tetragonal IrRu₂Cr (space group P4/mmm); r²SCAN; reflectance at 450 nm 67 %; reflectance at 550 nm 66 %; reflectance at 633 nm 65 %; reflectance at 650 nm 65 %
orthorhombic Pd₃Ca₂P₃ (space group Immm); r²SCAN; reflectance at 450 nm 39 %; reflectance at 550 nm 37 %; reflectance at 633 nm 43 %; reflectance at 650 nm 43 %
monoclinic Ca₂C₂H (space group C2/c); r²SCAN; reflectance at 450 nm 11 %; reflectance at 550 nm 14 %; reflectance at 633 nm 12 %; reflectance at 650 nm 12 %
hexagonal AuTi₄SiC₂ (space group P-6m2); r²SCAN; reflectance at 450 nm 45 %; reflectance at 550 nm 51 %; reflectance at 633 nm 48 %; reflectance at 650 nm 50 %
La4YSc3Se8 (space group R-3m); r²SCAN; reflectance at 450 nm 11 %; reflectance at 550 nm 27 %; reflectance at 633 nm 48 %; reflectance at 650 nm 53 %
tetragonal Sn₄Zn₃PdBa₂ (space group P-4m2); r²SCAN; reflectance at 450 nm 53 %; reflectance at 550 nm 56 %; reflectance at 633 nm 51 %; reflectance at 650 nm 51 %
tetragonal In₂Co (space group P4/mmm); r²SCAN; reflectance at 450 nm 44 %; reflectance at 550 nm 51 %; reflectance at 633 nm 55 %; reflectance at 650 nm 55 %
tetragonal Ir₃NiMg₂Ge₄ (space group P-4m2); r²SCAN; reflectance at 450 nm 52 %; reflectance at 550 nm 59 %; reflectance at 633 nm 56 %; reflectance at 650 nm 56 %
tetragonal Sn₃AlNi₄La₂ (space group P-4m2); r²SCAN; reflectance at 450 nm 43 %; reflectance at 550 nm 43 %; reflectance at 633 nm 47 %; reflectance at 650 nm 48 %
YCo3Si2 (space group Imma); r²SCAN; reflectance at 450 nm 43 %; reflectance at 550 nm 46 %; reflectance at 633 nm 53 %; reflectance at 650 nm 53 %
tetragonal AuCu₅Pd₄ (space group P4/mmm); r²SCAN; reflectance at 450 nm 55 %; reflectance at 550 nm 61 %; reflectance at 633 nm 64 %; reflectance at 650 nm 65 %
hexagonal NbTiCP (space group P6₃mc); r²SCAN; reflectance at 450 nm 47 %; reflectance at 550 nm 49 %; reflectance at 633 nm 49 %; reflectance at 650 nm 50 %
AgTe2Se3 (space group I4/mmm); r²SCAN+rVV10; reflectance at 450 nm 80 %; reflectance at 550 nm 75 %; reflectance at 633 nm 76 %; reflectance at 650 nm 76 %
orthorhombic PdTbAs (space group Pnma); r²SCAN; reflectance at 450 nm 45 %; reflectance at 550 nm 47 %; reflectance at 633 nm 47 %; reflectance at 650 nm 47 %
monoclinic HfSc₂Ca₃As₆ (space group C2/m); r²SCAN; reflectance at 450 nm 30 %; reflectance at 550 nm 36 %; reflectance at 633 nm 37 %; reflectance at 650 nm 37 %
HfNbGe (space group Pnma); r²SCAN; reflectance at 450 nm 47 %; reflectance at 550 nm 51 %; reflectance at 633 nm 52 %; reflectance at 650 nm 53 %